Crystal; Case; Method; Remark; Shortest Si-Al distance [Å]; Expansion normal to the boundary, relative to the clean one [Å]
silicon at a Σ5 (001) twist grain boundary in face-centered cubic aluminum; substituted for Al, areal solute concentration 1.25 atoms/nm²; r²SCAN; the solute changed the boundary's structure; 2.57; -0.03